Calculated properties

1. Ag4Nb [No. 87]: GGA-PBEsol formation enthalpy 0.3 eV per atom
2. Ag2CdSiSe2Te2 [Fmm2], +1% biaxial strain in the (001) plane: HSE06 hybrid DFT longest Se–X distance (X = first-shell neighbor) 2.785 Å, strain perpendicular to the (001) plane -1.312 %
3. ScSeCl7 [P1], on the lattice of AlSeCl7: SG4 (remark: doubtful) conduction-band effective mass 3.08 m0
4. wurtzite MgTe, -4.5% uniaxial strain along [11-20], other dimensions held: MS0 hole effective mass (harmonic mean over directions) 0.553 m0, strain-induced change in total energy 13.15 meV/atom, uniaxial stress (tension positive) -2.813 GPa